We ran r2SCAN+rVV10 with HSE06 band edges on Pt2Ge (11-21) [P-62m]/ScPtSb (110) [F-43m] (remark: this method failed a lab check: a barrier's change between two metals on one substrate) and found that its electron barrier is 0.892 eV and its hole barrier is -0.115 eV.
When the HfO2 (−111) (baddeleyite structure)–W (110) interface is calculated with r2SCAN+rVV10 with HSE06 band edges, the electron barrier is 1.85 eV.